DFT results

DFT (r2SCAN) predicts that BaGeSi (space group P-6m2) has an enthalpy of formation of -0.44 eV per atom.
r²SCAN+rVV10 gives Sr₆RhIr (space group Amm2) an average net Bader charge per Sr atom of 0.89 e, an average net Bader charge per Rh atom of -2.61 e and an average net Bader charge per Ir atom of -2.72 e.
DFT (r2SCAN) gives Sc₄Ti₂Ga₃N₃ (space group C2/c) a plasma frequency of 3.26 eV, an rms electron group velocity at EF of 3.49 ×10⁵ m/s, a resistivity–mean free path product (ρλ) of 18.2 ×10⁻¹⁶ Ω m², a minimum plasma frequency of 1.32 eV, a largest principal value of ωp of 3.90 eV and a ρλ product along the best axis of 12.9 ×10⁻¹⁶ Ω m².
DFT (r2SCAN) predicts that PdAuBi (space group I4mm) has an unscreened free-carrier plasma energy ħω_p of 6.59 eV, a lowest of the three principal unscreened plasma energies of 6.19 eV, a lowest volume plasmon energy Ep of 13.49 eV, a plasmonic quality factor −ε1/ε2 at 633 nm of 0.00, a solar absorptance αs (opaque) of 35 % and a luminous transmittance T_lum for a 10 nm thin film of 19 %.
DFT (r2SCAN) predicts that PuRh2 (space group Fd-3m) has a magnitude of the Pu spin magnetic moment with spin-orbit coupling of 4.62 μ_B, a magnitude of the Rh spin magnetic moment with spin-orbit coupling of 0.22 μ_B and a total ms (with SOC) of 4.65 μB per formula unit.
DFT (r2SCAN) gives YCu₂F₆ (space group C2/m) a Cu–F nearest-neighbor distance of 1.96 Å and an Y–F nearest-neighbor distance of 2.20 Å.
DFT (r2SCAN) predicts that the 121Sb Mössbauer spectrum of KSb4F13 (space group I-4) has a Sb Mössbauer isomer shift with respect to InSb of -6.87 mm/s, a quadrupole coupling eQV_zz at the Sb site of 16.05 mm/s, an antimony electric field gradient (Vzz) of -36.6 ×10²¹ V/m² and a quadrupole asymmetry parameter for antimony of 0.11.
DFT (r2SCAN) gives Ba3SrZn (space group P21/m) a logarithmic volume derivative of the magnetic moment of 0.30 and a B of 11.0 GPa.